Calculated properties

Crystal & Case & Theory & Remark & ΔE$_{TS}$ relative to the clean surface (gas-phase reference for both) [eV] \\
\hline
reaction Rh(C2H4)2(acac)* → Rh(CH3C(O)CHC(CH2)O)(C2H4)2* + H* on Rh(111) precovered with 11.4 Al per nm² & 1.57 nm² cell, acac: acetylacetonate & rev-vdW-DF2 & this method missed its lab check on clean surfaces' barriers; the layer has a lower arrangement that the search missed; the barrier may be far too high, as the path may not begin at the reactant's lowest pose; the surface itself rearranges; the search may have missed a lower arrangement of the layer; the clean surface's value is doubtful; it binds differently on the clean surface & -0.63 \\
the reaction Ir(MeCp)(cod)* → Ir(cod)* + (MeCp)* on Ir(211) precovered with 5.5 H per nm² & 1.82 nm² cell, cod: 1,5-cyclooctadiene & optB88-vdW//rev-vdW-DF2 & the same calculation in rev-vdW-DF2 missed its lab check on clean surfaces' barriers; it binds differently on the clean surface & 0.87 \\
the reaction BH3* → BH2* + H* on Ru(0001) precovered with 1.3 hfac per nm² & 1.59 nm² cell, hfac: hexafluoroacetylacetonate & optB88-vdW//rev-vdW-DF2 & the same calculation in rev-vdW-DF2 missed its lab check on clean surfaces' barriers; the clean surface's cell may differ in width & -0.07 \\
MoF$_6$* → MoF$_5$* + F* on Mo(110) precovered with 14.3 Al/nm² & surface cell area 1.12 nm² & rev-vdW-DF2 & this method missed its lab check on clean surfaces' barriers; the saddle is mainly another motion than the bond's breaking; the clean surface's value is doubtful; it binds differently on the clean surface & -1.34 \\